Simulation summary

transition-state theory on rev-vdW-DF2//r2SCAN+rVV10 (no better than guessing on published processes) run on adsorbate-free Mo(110) against non-crystalline Si3N4 with 4.3 NH2 and 4.3 NH per square nanometre, initial uptake of MoCl5 after the inhibitor 3-hexyne (100 Pa; a layer with a one-molecule gap in each cell wherever it stays), at 10 Pa precursor (remark: this method missed its lab check on sticking probabilities; first steps on ideal surfaces, not a film's selectivity; one patch of a glass that a learned potential made; the limits are for a further step that takes 1 s or no time; the slab has a lower form; this approach missed its lab check on selectivity; uptake on Mo(110) may be too high; uptake on Si3N4 may be too high) finished: lower bound on log10(r_uptake on Mo(110) / r_uptake on Si3N4) at 550 °C = 0.4, upper limit of the common logarithm of the uptake rate on Mo(110) divided by that on Si3N4, 550 °C = 1.4